Computed values

Task: estimate the HSE06 on r²SCAN+rVV10 geometries result for an isolated slab with 3 metal-atom layers built from bulk P21/c HfO2 in the (111) orientation (in-plane lattice relaxed, with areas as cut, bare) (remark: not checked against measurements).
Answer: surface energy γ (mean of both faces) 1.2 J m-2, relative energy ΔE referenced to monoclinic P21/c bulk 621.7 meV per cation and abs. face-to-face vacuum-level offset 0.00 eV

Task: estimate the LDA on r²SCAN+rVV10 geometries result for an unsupported (111) nanosheet comprising 5 cationic layers of c-ZrO2 (Fm-3m) (at -1.5% biaxial strain, bare, held to its symmetry) (remark: not checked against measurements; keeps its phase only while its symmetry is held).
Answer: surface energy γ (mean of both faces, relative to the equally strained crystal) 1.1 J m-2, energy relative to the unstrained bulk monoclinic (P21/c) phase 400.1 meV per cation and abs. face-to-face vacuum-level offset 0.00 eV

Task: estimate the PBEsol on r²SCAN+rVV10 geometries result for a substrate-free Hf0.5Zr0.5O2 film with a thickness of 6 cation layers, cut parallel to the (010) plane of the polar Pca21 crystal (polar axis c, Hf and Zr in alternate planes, with 2 HCl taken up on each face per 27 Å² cell) (remark: not checked against measurements).
Answer: surface energy γ (mean of both faces, relative to the crystal and free HCl at 0 K) -0.3 J m-2, energy measured from the monoclinic (P21/c) bulk and a reservoir of free HCl at 0 K -25.0 meV per cation, polymorph energy of the bulk from which the slab was cut, measured from the monoclinic (P21/c) bulk 55.2 meV per cation and energy of adsorption on the initially bare film, per HCl (negative when energetically favoured) -1.737 eV